We ran r²SCAN+rVV10 on TaReS3Se (space group P3m1) and found that its density of states within about 0.2 eV of the Fermi level is 0.534 states/eV per atom, its spin polarisation near the Fermi level is 34.95 % and its largest spin moment on one atom is 0.596 μB. When body-centered cubic wolfram is calculated with DFT-PBEsol, the elastic constant C44 is 152.1 GPa. In experiments on it, the C44 is 157 GPa (single crystal, 298 K). We ran HSE06@PBE on GeSiN2O (space group No. 4) ((100)-plane biaxial strain: +1.5%) and found that its computed smallest direct gap is 4.944 eV. We ran SevenNet-0 (machine-learned potential) on Sr2HfTaO6 (space group No. 87) and found that its volume is 13.7 Å³ per atom.